Simulation summary

gaseous SnMe(NMe2)⁻, doublet, anion of: (dimethylamido)(methyl)tin; ωB97X-D3(BJ); zero point energy (ZPE) 3.136 eV
gaseous Mg(iPr)Cl⁻, doublet, anion of: chloro(isopropyl)magnesium; ωB97X-D3(BJ); zero point energy (ZPE) 2.515 eV
gaseous Fe(CO)3(OH2)⁺, quartet, cation of: aquatricarbonyliron; ωB97X-D3(BJ) (remark: a ground state's spin is unsure); zero point energy (ZPE) 1.275 eV
gaseous GeF(NH2)3, name: triaminofluorogermane; ωB97X-D3(BJ); zero point energy (ZPE) 2.193 eV
gaseous MoOF4⁻, doublet, anion of: tetrafluorooxomolybdenum; ωB97X-D3(BJ); zero point energy (ZPE) 0.317 eV; lowest harmonic frequency 71 cm^-1; harmonic wavenumber of the highest-frequency mode 1092 cm^-1
gaseous CoCl⁺, quartet, cation of: cobalt monochloride; ωB97X-D3(BJ); zero point energy (ZPE) 0.031 eV; harmonic vibrational frequency 498 cm^-1
gaseous Rh(C2H4), name: (ethylene)rhodium; ωB97X-D3(BJ); zero point energy (ZPE) 1.438 eV; lowest harmonic frequency 419 cm^-1; harmonic wavenumber of the highest-frequency mode 3199 cm^-1
gaseous ScH2(NH2), name: amidodihydridoscandium; ωB97X-D3(BJ); zero point energy (ZPE) 0.925 eV; lowest harmonic frequency 222 cm^-1; harmonic wavenumber of the highest-frequency mode 3625 cm^-1
gaseous Si(O)Me⁺, singlet, cation of: methyloxosilicon; ωB97X-D3(BJ); zero point energy (ZPE) 1.085 eV; lowest harmonic frequency 191 cm^-1; harmonic wavenumber of the highest-frequency mode 3149 cm^-1
gaseous SiF2(NH3), name: amminedifluorosilicon; ωB97X-D3(BJ); zero point energy (ZPE) 1.195 eV; lowest harmonic frequency 54 cm^-1; harmonic wavenumber of the highest-frequency mode 3618 cm^-1
gaseous Mo(CO)5(PF3)⁻, doublet, anion of: pentacarbonyl(trifluorophosphine)molybdenum; ωB97X-D3(BJ); zero point energy (ZPE) 1.350 eV
gaseous Fe(dmbd)⁺, quartet, cation of: (2,3-dimethylbutadiene)iron; ωB97X-D3(BJ); zero point energy (ZPE) 3.894 eV
gaseous SiMe2⁺, doublet, cation of: dimethylsilicon; ωB97X-D3(BJ); zero point energy (ZPE) 1.947 eV
gaseous BiO⁺, singlet, cation of: bismuth monoxide; ωB97X-D3(BJ); zero point energy (ZPE) 0.058 eV; harmonic vibrational frequency 942 cm^-1
gaseous AlH2(OSiMe3)⁻, doublet, anion of: dihydrido(trimethylsiloxo)aluminium; ωB97X-D3(BJ); zero point energy (ZPE) 3.472 eV
gaseous Ta(OMe)5, name: pentamethoxotantalum; ωB97X-D3(BJ); zero point energy (ZPE) 5.728 eV